With r2SCAN+rVV10//rev-vdW-DF2, we obtain for the reaction Ir(EtCp)(cod)* → Ir(cyclo[C(CHCH3)CHCHCHCH])(cod)* + H* on Ir(111) precovered with 5.0 O per nm² (1.61 nm² cell, cod: 1,5-cyclooctadiene) (remark: the same calculation in rev-vdW-DF2 missed its lab check on clean surfaces' barriers) an Ea from the adsorbed reactant of 0.84 eV and a transition-state destabilisation relative to the clean surface, both energies referenced to the gas (positive = less stable) of 0.21 eV.